compound & space group & functional & remark & energy of mixing from Cu2ZnSnSe2Te2 and Cu2ZnSnS2Te2 in the Fmm2 structure [meV/atom] \\
\hline
ordered Cu2ZnSnSe0.5S1.5Te2 & Cm & MS-PBEl & doubtful: it includes the strain energy of another functional's geometry & -0.237 \\
Cu2ZnSnSeSTe2 & Cm & r2SCAN & - & -1.625 \\
ordered Cu2ZnSnSe1.5S0.5Te2 & Cm & HSE06 & doubtful: it includes the strain energy of another functional's geometry & 0.369 \\